First-principles data

When Cu2WTe4 [P-42m] is calculated with r²SCAN+rVV10, the computed layer band gap is 0.80 eV, the computed layer least direct gap is 1.21 eV and the computed layer band gap with spin-orbit coupling is 0.80 eV.
When Cl on F's site in matlockite-type SrClF [P4/nmm] is calculated with r²SCAN with HSE06 band edges (remark: further charges may be stable), the unpaired electrons (charge +1) is 1 and the unpaired electrons (charge 0) is 0.00.
We ran r²SCAN+rVV10 on FePd2O6 [P-31m] and found that its exfoliation energy is 23.8 meV/Å², its exfoliation energy is 62 meV/atom, its exfoliation energy from a better stacking is 24.8 meV/Å² and its layer ionisation energy is 7.54 eV.
When a random alloy of YNb0.1Ta0.9O4 [C2/c] is calculated with DFT (r2SCAN), the mean nearest neighbour distances (Nb–O) is 1.89 Å and the mean nearest neighbour distances (Ta–O) is 1.90 Å.
We ran r²SCAN+rVV10 with HSE06 band edges on a C dopant on a Bi site in BaMgBiF [#129] and found that its emission width at 300 K (electron capture at charge 0) is 0.31 eV.
We ran r²SCAN+U on Fe3Sb4O6F6 [#160] and found that its energy above hull is 7 meV/atom, its density is 5.04 g/cm³ and its formation energy with spin-orbit coupling is -1.974 eV/atom.
When the (101) surface of TaCo4Ga3 [#139] (Co termination above Ga, Co and Ta) is calculated with DFT (r2SCAN), the work function is 4.56 eV.
When the (011) surface of Sr5Zr3F22 [#18] (F termination above 2 F, F and F) is calculated with DFT (r2SCAN), the outer atoms move out from slab middle (F) is -0.45 Å.